r2SCAN+rVV10 run on AlCl3 adsorbed on graphite(0001), coverage 0.77 × 10¹⁴ cm⁻², molecular state finished: shortest nonbonded distance from Al of the adsorbed species to C of the substrate surface = 2.94 angstrom, largest Δr(Al–Cl) upon adsorption = 0.014 angstrom
r2SCAN on HSE06 geometries run on Si, substitutional Nb (Nb_Si), charge 0, spin 1/2, about D2d symmetry, nucleus: Si with 4 Si at 2.34 to 2.36 Å, 3.88 Å from the atom with the most spin, mean of 8 alike finished: atomic spin population (Voronoi partitioning) = 0.012 electrons
r2SCAN on r2SCAN+rVV10 geometries run on NiSi(010) (clean surface, Pnma indexing, b = shortest axis), surface Si atom (bonded to 4 Ni and Si, and to Cl of the adsorbate; level with the adsorbate-free surface's top heavy atom; one of 3 alike) beside reacted GeCl4 (split into Cl3Ge (on Ni and Si) and Cl (on Si)), adsorption density 0.89 nm⁻² (remark: the thin slab distorts; the surface is metastable, as it has a lower form; other products may be lower) finished: ground-state QTAIM charge of Si = 0.75 e, Bader charge on Si in the core-hole state, including the charge of the hole = -0.02 e, range (max − min) of Si 2p3/2 shifts over like atoms in the initial-state approximation = 0.07 eV
optB88-vdW//rev-vdW-DF2 run on elementary step Al(CH3CH(CH2)CH3)2* + TiCl4* → Al(CH3CH(CH2)CH3)2Cl* + TiCl3* over Al3Ti(110) with Al termination (remark: the same calculation in rev-vdW-DF2 missed its lab check; further bonds break past the saddle) finished: activation energy Ea (reference: reactants adsorbed separately) = 0.58 eV
vdW-DF2 run on BMe3 adsorbed on bare NiAl(110), coverage 1.08 × 10¹⁴ cm⁻², molecular state (remark: the same calculation in r2SCAN+rVV10 missed its lab check) finished: binding energy to the surface (negative if bound) = -0.33 eV
HSE06 run on B-Nb2O5, interstitial Mo (Mo_i) (remark: a lower state may be missing; the guest may have taken a host atom's site; less sure for a partly filled d or f shell; the host's gap is unsure; this method missed its lab check) finished: transition level ε(5+/3+) measured from the VBM = 2.76 eV, transition level ε(5+/3+) measured down from the CBM = 1.41 eV
ωB97M-V//ωB97X-D3(BJ) run on gas-phase dissociation GaH2Ph⁻ → GaH2⁻ + Ph (remark: not checked against measurements) finished: 0 K dissociation energy = 2.89 eV
optB88-vdW//r2SCAN+rVV10 run on bare Ru(0001), reaction [C4H9O3P]H* + HfCp(NMe2)3 → [C4H9O3P]Hf(C5H5)(NMe2)2* + HNMe2 (HfCp(NMe2)3 = (cyclopentadienyl)tris(dimethylamido)hafnium) at a full inhibitor layer of butylphosphonic acid (bound by BuPO3H2 → PC4H10O3* + ½ H2; 5.7 per nm²), less one molecule per cell,, 1.57 nm² cell (remark: not checked against measurements; a spectator ligand has slipped on or left its metal; the reference layer relaxed to a lower form) finished: reaction energy from the separated reactants to the adsorbed products = 1.25 eV
PBE0-D3(BJ) run on gaseous Ti(NMe2)4 finished: dipole moment μ = 0.01 D, energy of the highest occupied molecular orbital = -5.78 eV, theoretical HOMO–LUMO gap = 5.34 eV, zero-point energy (ZPE) = 855.4 kJ mol⁻¹, standard molar entropy S°_m(298 K) = 607 J/(mol K), harmonic frequency of the mode with the highest IR intensity = 2964 cm⁻¹
r²SCAN run on a-InGaZnO (In:Ga:Zn = 5:1:3), O atom (bonded to 3 In and 1 Zn; 2.84 Å from the defect) at an O vacancy holding two H (charge 0; as two H on metals; the missing O was bonded to 2 In and 1 Zn; nearest metals In at 2.1 Å, In at 2.1 Å, Zn at 2.2 Å, In at 3.2 Å and Zn at 3.2 Å) (remark: such values missed their lab check; a learned potential made the glass) finished: ¹⁷O C_Q = -2.22 MHz, EFG tensor asymmetry = 0.41
HSE06 ΔSCF on r2SCAN+rVV10 geometries run on amorphous InGaZnO4 with 6.9 OH groups/nm², surface Zn atom (bonded to 4 O; 1.8 Å below the surface's top heavy atom; one of 2 alike) (remark: its lab check passed, but had no case like this; one small patch, and a learned potential made the glass; the surface is metastable, as it has a lower form; its calibration, in a metal, may not carry over) finished: Zn 2p3/2 binding energy (referenced to the vacuum level, calibrated to one measured line) = 1026.38 eV
r2SCAN ΔSCF on HSE06 geometries run on amorphous SiO2 on an amorphous InGaZnO4 substrate, Zn atom (bonded to 4 O at 1.95 to 2.09 Å; 6.3 Å into the amorphous InGaZnO4 from the interface) in a stack (remark: atoms' shifts narrowly missed their lab check; one small model of the interface) finished: ΔBE(Zn 2p) vs. the amorphous InGaZnO4 interior mean = 0.20 eV
a collision-limit estimate on ωB97M(2)//PBE0-D3(BJ) run on gas-phase reaction Li(NH2) → Li + NH2 (remark: not checked against measurements) finished: upper-limit estimate of log10(k∞ / s⁻¹) at T = 200 °C = -17.3, upper-limit estimate of log10(k∞ / s⁻¹) at T = 300 °C = -11.6, upper-limit estimate of log10(k∞ / s⁻¹) at T = 400 °C = -7.5
r2SCAN+rVV10 run on single-layer MoS2 with 5.7 adsorbed O atoms per nm², lateral cell area of 1.40 nm² (remark: a rebuilt layer, which a real surface needn't reach) finished: surface-modification-induced change in vacuum level relative to the electrostatic potential at the slab center = 1.75 eV
r²SCAN run on O vacancy holding one H in amorphous In-Zn oxide (In:Zn = 1:1), q = -1, d(H–In) = 1.70 Å, 2.28 Å, d_min(H···O) = 2.50 Å (remark: a learned potential made the glass; this method's wavenumbers just missed their lab check) finished: ω_max of H (harmonic) = 1858 cm⁻¹, Bader net charge on hydrogen = -0.40 e
ωB97X-D3(BJ) run on gaseous CHF2I⁻, doublet, in loosely held pieces, anion of: difluoroiodomethane finished: E_ZPE = 0.532 eV, lowest harmonic vibrational wavenumber = 56 cm⁻¹, highest harmonic frequency ω_max = 3037 cm⁻¹
r2SCAN-D4//ωB97X-D3(BJ) run on gas-phase dissociative ionization e⁻ + TeH(OSiMe3) → Te(OSiMe3)⁺ + H + 2 e⁻ (remark: not checked against measurements) finished: thermodynamic threshold energy at 0 K = 10.30 eV
B2GP-PLYP-D3(BJ)//ωB97X-D3(BJ) run on ionizing electron–Ir(CO)(PH3) collision producing Ir(PH3) + CO⁺ + 2e in the gas phase (remark: not checked against measurements) finished: thermodynamic threshold energy at 0 K = 16.53 eV
ωB97M-V//ωB97X-D3(BJ) run on the gas-phase ion-pair formation e⁻ + PH2(NEtMe) → PH(NEtMe)⁺ + H⁻ + e⁻ (remark: not checked against measurements) finished: thermodynamic threshold energy at 0 K = 8.90 eV
ωB97X-D3(BJ) run on gaseous ZnEt(OH)⁺, doublet, cation of: ethyl(hydroxo)zinc finished: Zn Hirshfeld charge = 0.77 e, ethyl ligand charge (Hirshfeld) = 0.42 e, Hirshfeld charge on the hydroxyl group = -0.19 e, spin population (Hirshfeld) of the zinc atom = 0.18, ethyl group Hirshfeld spin population = 0.74, sum of Hirshfeld spin populations on O and H of the hydroxo ligand = 0.08
HISS run on α-quartz SiO2 in P3221, No. 154, Sn replacing Si (Sn_Si), spin-polarized, total moment 0 μB at charge state 0 and 1 μB at charge state -1 (remark: the same atoms are lower as another defect) finished: ΔQ (0/-1) = 6.52 amu^½ Å, maximum displacement of any atom between the q = 0 and q = -1 geometries = 0.82 angstrom
HSE06 on r2SCAN geometries run on amorphous gallium zinc oxide with an atomic Ga:Zn ratio of 1:1, Ga atom (bonded to 4 O; 3.84 Å from the defect) at an O vacancy holding one H (charge +1; as H on metal; the missing O was bonded to 3 Ga; nearest metals Ga at 1.7 Å, Ga at 2.0 Å, Ga at 2.7 Å, Zn at 3.2 Å and Zn at 3.2 Å) (remark: such values missed their lab check; a learned potential made the glass) finished: C_Q(⁷¹Ga) = 19.5 MHz
r2SCAN+rVV10 run on wurtzite AlN with Mg on 16.7% of the cation sites and Ti on 16.7% of the cation sites, (0001) film at -3% biaxial strain, one quasi-random Al32Mg8Ti8N48 cell (remark: not checked against measurements) finished: lattice parameter a = 3.090 angstrom, unit-cell parameter c = 5.131 angstrom
r2SCAN+rVV10 run on amorphous HfO2 with 6.7 OH/nm², reaction Ru(chd)(CO)3 → Ru(chd)(CO)2* + CO (Ru(chd)(CO)3 = tricarbonyl(1,3-cyclohexadiene)ruthenium), lateral cell area: 1.19 nm² (remark: one patch of a glass that a learned potential made) finished: q_Bader of the reacting O atom at the transition state = -1.33 e, q_Bader of the reacting Ru atom at the transition state = 0.81 e, q_Bader of the reacting C atom at the transition state = 1.00 e
transition-state theory on r2SCAN+rVV10 run on bare W(110) surface, reaction Zr(NMe2)4 → C8H23N4Zr* + H* (by C-H scission; Zr(NMe2)4 = tetrakis(dimethylamido)zirconium) at a full inhibitor layer of (dimethylamino)trimethylsilane (bound by SiMe3(NMe2) → SiC5H14N* + ½ H2; 2.0 per nm²), less one molecule per cell,, supercell area 1.48 nm², p_gas = 10 Pa (remark: not checked against measurements; other bonds change too; with estimated vibrations) finished: Arrhenius Ea of the reaction from the adsorbed state at 250 °C = 0.49 eV, log10(ν / s⁻¹) of the reaction out of the adsorbed state at 250 °C = 13.1, decadic logarithm of the rate coefficient in s⁻¹ for reaction out of the adsorbed state at 250 °C = 8.3, log10 of the reverse rate constant in s⁻¹ at 250 °C = 0.1, base-10 logarithm of the reactive sticking coefficient, 250 °C = 0.0
transition-state theory with Eckart tunneling on r2SCAN-D4//ωB97X-D3(BJ) run on gas-phase conversion of Pt(CH2CHCH2)2 to Pt(CH2CHCH2)(HCOO) via protonolysis by HCOOH with release of CH3CHCH2 (remark: the same calculation in ωB97M-V missed its lab check on rates; part of the path wasn't followed, so the barrier may be higher) finished: log10 of the high-pressure-limit rate constant (cm³ molecule⁻¹ s⁻¹) at 100 °C = -18.4, log10 of the high-pressure-limit rate constant (cm³ molecule⁻¹ s⁻¹) at 200 °C = -17.6, log10 of the high-pressure-limit rate constant (cm³ molecule⁻¹ s⁻¹) at 300 °C = -17.1, log10 of the high-pressure-limit rate constant (cm³ molecule⁻¹ s⁻¹) at 400 °C = -16.7
r2SCAN+rVV10 run on Ga-doped wurtzite Al0.67Sc0.33N with Ga on 16.7% of cation sites, 0 GPa, Al24Sc16Ga8N48 quasirandom supercell, single configuration finished: calculated density = 3.844 g/cm3, effective polar optical phonon frequency in the plane normal to c = 594 cm⁻¹, effective polar phonon frequency along c = 485 cm⁻¹
r²SCAN run on amorphous gallium zinc oxide with an atomic Ga:Zn ratio of 1:5, Zn atom (bonded to 4 O; 3.69 Å from the defect) at an O vacancy (charge +2; the missing O was bonded to 1 Ga and 3 Zn; nearest metals Zn at 2.1 Å, Zn at 2.2 Å, Zn at 2.3 Å, Ga at 2.4 Å and Zn at 3.5 Å) (remark: such values missed their lab check; a learned potential made the glass; includes a lasting rearrangement of the glass) finished: ⁶⁷Zn NQCC (C_Q) = 20.1 MHz, EFG tensor asymmetry = 0.72
scalar-relativistic ωB97M-V run on an isolated pair of neutral Na and Ar atoms, lowest electronic state found, head-on collision, by centre-of-mass energy (remark: not checked against measurements) finished: distance of closest approach at 1 eV = 2.144 angstrom, distance of closest approach at 3 eV = 1.832 angstrom, distance of closest approach at 10 eV = 1.511 angstrom, distance of closest approach at 30 eV = 1.204 angstrom, distance of closest approach at 100 eV = 0.842 angstrom, distance of closest approach at 300 eV = 0.604 angstrom
ωB97X-D3(BJ) run on gaseous TiCl3(NSi2H6)⁺, doublet, cation of: trichloro(disilylamido)titanium (remark: the ion is at best metastable) finished: Hirshfeld spin population on the disilylamido ligand = 0.92
r2SCAN+rVV10//rev-vdW-DF2 run on elementary step CH3C(C)CH3* → CH3C(C)CH2* + H* at the Al/Co-terminated (110) surface of CoAl (remark: not checked against measurements; the slab's lower magnetic state isn't used) finished: ΔrE for separately adsorbed species = -0.18 eV
r²SCAN run on a-InGaZnO (In:Ga:Zn = 4:2:3), In atom (with a share of the trapped electrons; neighbours O at 2.10, 2.16, 2.20 and 2.56 Å; nearest metal In at 2.83 Å; 5.02 Å from the defect) at interstitial H (charge -1; as a hydroxyl; nearest metals Ga at 2.4 Å, Zn at 2.6 Å, Zn at 2.8 Å, In at 2.9 Å and Ga at 3.0 Å) (remark: a learned potential made the glass; metals trap two of the electrons, and in HSE06 such forms are almost never as stable as charge +1) finished: s-electron gain inside the atomic sphere vs. the same atom with no defect = 0.13